Task: estimate the hybrid DFT (HSE06) result for the H_i–Ge_Y center in C-type yttria (S = 1/2 center of charge -1 and roughly C1 symmetry, on the Y site coordinated by 6 O at 2.28 Å on average) (remark: this charge is never the stable one).
Answer: net spin on all the Ge atoms 0.45 electrons, net spin on all the H atoms 0.14 electrons, net spin on all the O atoms 0.28 electrons and net spin on all the Y atoms 0.12 electrons